Simulation summary

compound & symmetry & case & functional & result \\
\hline
CoPS$_{3}$ & C2/m, no. 12 & ultrathin sheet, 1 layer & r2SCAN+rVV10 & mean nearest-neighbor separation 2.115 angstrom; out-of-plane distance between the outermost atoms 2.816 angstrom; lattice parameter a 5.728 angstrom \\
Ag$_{2}$TlAsS$_{4}$ (100) & I222, no. 23 & 10.0 Å film & r²SCAN & mean nearest-neighbor separation 2.415 angstrom; height difference between the highest and lowest nuclei in the film 9.284 angstrom; shortest interatomic distance 2.159 angstrom \\
Hf$_{3}$N$_{4}$ (10$\bar{1}$1) & R$\bar{3}$m, no. 166 & 14.6 Å film & HSE06 & mean nearest-neighbor separation 2.059 angstrom; height difference between the highest and lowest nuclei in the film 14.08 angstrom; shortest interatomic distance 1.990 angstrom \\
CrRh$_{4}$ (110) & I4/m, no. 87 & 4.2 Å film & PBEsol & mean nearest-neighbor separation 2.525 angstrom; height difference between the highest and lowest nuclei in the film 3.045 angstrom; shortest interatomic distance 2.523 angstrom \\
Ba4SiGe & R-3m & (11-20) surface, 5.5 Å film & r²SCAN & mean nearest-neighbor separation 3.213 angstrom; height difference between the highest and lowest nuclei in the film 2.878 angstrom; shortest interatomic distance 3.206 angstrom \\
TiNiSi$_{2}$ & - & thin film exposing the (100) face, about 11 Å thick (on the ordered crystal's own axes), with Hf for the outermost Ti & PBEsol & mean nearest-neighbor separation 2.409 angstrom; out-of-plane distance between the outermost atoms 9.177 angstrom; minimum distance d$_{min}$ from a substitution site to any atom in the rest of the slab 2.667 angstrom \\
Ba$_{2}$Pt$_{6}$GeAs (11$\bar{2}$0) & R$\bar{3}$m, no. 166 & 10.0 Å film & r²SCAN & mean nearest-neighbor separation 2.601 angstrom; height difference between the highest and lowest nuclei in the film 9.145 angstrom; shortest interatomic distance 2.422 angstrom \\
ordered InAs$_{0.2}$Sb$_{0.8}$ (100) & I$\bar{4}$, no. 82 & 10.2 Å film & r²SCAN & mean nearest-neighbor separation 2.791 angstrom; height difference between the highest and lowest nuclei in the film 8.977 angstrom; shortest interatomic distance 2.670 angstrom \\
SbPS$_{4}$ (110) & C222$_{1}$, no. 20 & 5.4 Å film & HSE06 & mean nearest-neighbor separation 2.102 angstrom; height difference between the highest and lowest nuclei in the film 3.635 angstrom; shortest interatomic distance 1.940 angstrom \\
Mg$_{4}$Ag$_{3}$ (100) & I4/mmm, no. 139 & 5.0 Å film & r²SCAN & mean nearest-neighbor separation 2.825 angstrom; height difference between the highest and lowest nuclei in the film 3.524 angstrom; shortest interatomic distance 2.803 angstrom \\
Sc5Bi4Se & I4/mmm & (001) surface, 14.6 Å film & r²SCAN & mean nearest-neighbor separation 2.864 angstrom; height difference between the highest and lowest nuclei in the film 11.99 angstrom; shortest interatomic distance 2.781 angstrom \\
Cd4ZnS4Te & Imm2 & (100) surface, 8.3 Å film & HSE06 & mean nearest-neighbor separation 2.472 angstrom; height difference between the highest and lowest nuclei in the film 7.399 angstrom; shortest interatomic distance 2.307 angstrom \\
TiHf$_{2}$NbC$_{4}$ (11$\bar{2}$0) & R3m, no. 160 & 6.4 Å film & r²SCAN & mean nearest-neighbor separation 2.084 angstrom; height difference between the highest and lowest nuclei in the film 4.735 angstrom; shortest interatomic distance 2.016 angstrom \\
RuCuGa2 & P4/mmm & (110) surface, 8.8 Å film & r²SCAN & mean nearest-neighbor separation 2.557 angstrom; height difference between the highest and lowest nuclei in the film 6.824 angstrom; shortest interatomic distance 2.497 angstrom \\
In$_{3}$GaP$_{2}$Sb$_{2}$ (11$\bar{2}$0) & R3m, no. 160 & 10.8 Å film & r²SCAN & mean nearest-neighbor separation 2.570 angstrom; height difference between the highest and lowest nuclei in the film 9.879 angstrom; shortest interatomic distance 2.306 angstrom \\
MgYGe (001) & I4/mmm, no. 139 & 15.1 Å film & r²SCAN & mean nearest-neighbor separation 2.956 angstrom; height difference between the highest and lowest nuclei in the film 12.66 angstrom; shortest interatomic distance 2.930 angstrom \\
SrLaNiO$_{4}$ (100) & I4mm, no. 107 & 3.8 Å film & r²SCAN & mean nearest-neighbor separation 2.067 angstrom; height difference between the highest and lowest nuclei in the film 2.934 angstrom; shortest interatomic distance 1.900 angstrom \\
RhAl8 & I4/mmm & (100) surface, 12.6 Å film & r²SCAN & mean nearest-neighbor separation 2.691 angstrom; height difference between the highest and lowest nuclei in the film 11.00 angstrom; shortest interatomic distance 2.645 angstrom \\
In$_{2}$Sn$_{7}$ (10$\bar{1}$0) & P$\bar{3}$1m, no. 162 & 9.8 Å film & PBEsol & mean nearest-neighbor separation 3.082 angstrom; height difference between the highest and lowest nuclei in the film 7.908 angstrom; shortest interatomic distance 3.030 angstrom \\
Ag$_{2}$Te$_{3}$ (010) & Immm, no. 71 & 13.0 Å film & r²SCAN & mean nearest-neighbor separation 2.760 angstrom; height difference between the highest and lowest nuclei in the film 12.09 angstrom; shortest interatomic distance 2.675 angstrom \\
Ni$_{5}$Sn (100) & Cmmm, no. 65 & 7.3 Å film & PBEsol & mean nearest-neighbor separation 2.424 angstrom; height difference between the highest and lowest nuclei in the film 5.927 angstrom; shortest interatomic distance 2.363 angstrom \\
WMoS$_{3}$Se & Pmn2$_{1}$, no. 31 & ultrathin sheet, 3 layers & HSE06+D3 & mean nearest-neighbor separation 2.404 angstrom; out-of-plane distance between the outermost atoms 16.02 angstrom; average interlayer spacing 6.382 angstrom \\
ZrNi$_{2}$Al$_{5}$ (100) & I4/mmm, no. 139 & 10.0 Å film & r²SCAN & mean nearest-neighbor separation 2.483 angstrom; height difference between the highest and lowest nuclei in the film 8.129 angstrom; shortest interatomic distance 2.310 angstrom \\
AgInBi (001) & Immm, no. 71 & 11.7 Å film & r²SCAN & mean nearest-neighbor separation 2.952 angstrom; height difference between the highest and lowest nuclei in the film 10.27 angstrom; shortest interatomic distance 2.886 angstrom \\